{"compound": "hexagonal Al3 Ge2 Mg3 Zn1", "space_group": "P-62m, hexagonal", "method": "DFT (r2SCAN)", "volume [Å³/atom]": 17.9}